First-principles data

Sn₂HgCd₃Si₂P₈ (C2, No. 5)
functional: r2SCAN
mean distance from Hg to its 4 nearest neighbours: 2.521 Å
mean distance from Cd to its 4 nearest neighbours: 2.571 Å

Mg2Cd3Hg3Se2Te6 (P1)
functional: r2SCAN
mean distance from Hg to its 4 nearest neighbours: 2.805 Å

Hg₃ZnGe₂Te₈ (C2, No. 5)
functional: PBEsol
mean distance from Hg to its 4 nearest neighbours: 2.819 Å
mean distance from Zn to its 4 nearest neighbours: 2.689 Å